- m-zirconia, Ni(Zr) center, charge -2, spin 1, about C1 symmetry, nucleus: O with 2 Zr at 2.01 to 2.09 Å and 1 Ni at 2.11 Å, 2.11 Å from the atom with the most spin: r²SCAN on HSE06 geometries oxygen-17 quadrupole coupling constant (QCC) -1.85 MHz, Voronoi spin population of the atom 0.042 electrons
- monoclinic hafnium oxide, Zr(Hf)–Mg(Hf) complex, charge -1, spin 1/2, about C1 symmetry, nucleus: O with 1 Zr at 1.97 Å, 1 Mg at 2.02 Å and 1 Hf at 2.07 Å, 2.77 Å from the atom with the most spin: r²SCAN on HSE06 geometries (remark: this charge is never the stable one) oxygen-17 quadrupole coupling constant (QCC) 0.99 MHz, Voronoi spin population of the atom 0.034 electrons
- HZO (HfZrO4) (No. 7), H(i)–Mg(Hf) complex, polar orthorhombic phase, Hf and Zr in alternate (001) planes, charge 0, spin 1/2, about C1 symmetry, nucleus: O with 2 Zr at 2.05 to 2.14 Å and 1 Hf at 2.15 Å, 2.78 Å from the atom with the most spin: r²SCAN on HSE06 geometries (remark: this charge is never the stable one) oxygen-17 quadrupole coupling constant (QCC) 2.07 MHz, Voronoi spin population of the atom 0.025 electrons
- alpha-alumina, Mg(Al)–C(Al) complex, charge +2, spin 1, about C1 symmetry, nucleus: O with 4 Al at 1.86 to 2.03 Å, 2.5 Å from the atom with the most spin: r²SCAN on HSE06 geometries (remark: the sign means little, as η is near 1) oxygen-17 quadrupole coupling constant (QCC) 0.78 MHz